Calculated properties

Calculations on the aqueous equilibrium [Ni(H2O)6]²⁺ + C4H5NO4²⁻ ⇌ [Ni(C4H5NO4)(H2O)3] + 3 H2O (ligand, in any protonation state: iminodiacetate) with ωB97M-V/SMD//B3LYP-D4 with no outer waters (remark: this method missed its lab check; the method's mean absolute error on like measurements is 8.1 log units) yield a log₁₀ K_bind (25 °C) of 22.6 and a standard reaction Gibbs energy at 25 °C of -129.0 kJ/mol. Calculations on an O atom (in C4H10AlO; bonded to C and Al) of reacted AlMe2(OiPr) (split into C4H10AlFO (with F from the slab, on F) and CH3 (on Si)) on β-Si3N4(0001) with 6.0 F and 6.0 NH per nm² (surface coverage 0.67 nm⁻²) with HSE06 ΔSCF on r2SCAN+rVV10 geometries (remark: not checked against measurements; other products may be lower) yield an O 1s core-level shift (CLS) referenced to the O with bonded neighbors C and Al in the free Me2Al(OiPr) molecule of -0.73 eV. Calculations on one Ti atom on free-standing graphene with a four-atom hole (one C and its three neighbours) whose 6 rim atoms each carry one H with rev-vdW-DF2 on r2SCAN+rVV10 geometries (remark: the same calculation in r2SCAN+rVV10 missed its lab check) yield an E_bind at the most favourable binding site, free-atom reference, positive when bound of 3.06 eV, a transition-state energy for penetration relative to the free atom of -2.87 eV, a ΔE at the most stable site, relative to an adatom on the defect-free sheet of -1.29 eV and an energy at the top of the pass-through path measured from the adatom state on the pristine monolayer of -1.10 eV. Calculations on chlorine at an interstitial site in 3C-SiC (defects of charge +1 at 1×10²⁰ cm⁻³, 300 K, single-mode relaxation time approximation, no scattering by free electrons or holes) with HSE06 (partly with r2SCAN force constants) + T-matrix and Boltzmann transport (remark: the same calculation in r2SCAN missed its lab check on dopants that give free carriers; the defect's scattering is probably a little low; may not be converged in the phonon mesh; from a small supercell, whose images affect the defect strongly) yield a frequency below which phonons carry 50% of the heat of 2.3 THz and a phonon mean free path at 50% cumulative thermal conductivity of 2300 nm. With r2SCAN, we obtain for a vacancy on the indium sublattice in c-In2O3 (6-fold O-coordinated In site, mean distance 2.19 Å, total magnetic moment 0 μB for q = -1 and 1 μB for q = -2, metastable configuration for q = -1) (remark: one charge is never the lowest (negative U); a lower electronic state was found; less sure for a partly filled level) a generalised configuration coordinate offset ΔQ between the -1 and -2 charge states of 1.25 amu^½ Å and a ΔR_max between charge states -1 and -2 of 0.06 Å. Calculations on the reaction H* + H* → H2(g) (recombinative desorption) at neighbouring atoms of two dimers in one row (Ge-H and Sn-H) on otherwise clean Ge(001)-(2×1) surface (surface supercell of 2.56 nm²) with rev-vdW-DF2//r2SCAN+rVV10 (remark: not checked against measurements) yield a reaction energy with products at infinite separation of 0.29 eV, a ΔE(ads. products), pre-desorption reaction energy of 0.32 eV and an energy cost of desorbing the gaseous product from the surface of -0.03 eV. Calculations on an O atom (bonded to 2 Ga and 1 Zn at 1.82 to 1.91 Å) in amorphous gallium zinc oxide with an atomic Ga:Zn ratio of 5:1 (quenched sample no. 1, free of defects) with LAK on r2SCAN geometries (remark: such values missed their lab check; a learned potential made the glass) yield a ¹⁷O C_Q of 5.43 MHz. Calculations on TiF adsorbed on the (131) surface of C54-phase TiSi2 with mixed Si/Ti termination (lattice parameters a < b < c) with rev-vdW-DF2 yield a minimum bond length from adsorbed-species titanium to surface silicon of 2.47 Å, a shortest adsorbate-surface Ti-Ti bond length of 2.77 Å, a minimum bond length from adsorbed-species fluorine to surface titanium of 2.03 Å and a r(Ti–F) within the adsorbate of 1.97 Å.